When La3S2Te [P-3m1, trigonal] is calculated with PBEsol, the net moment is 0.00 μB/atom.

We ran r²SCAN+rVV10 on Ca3Au3In [Pnma] and found that its net moment is 0.00 μB/atom.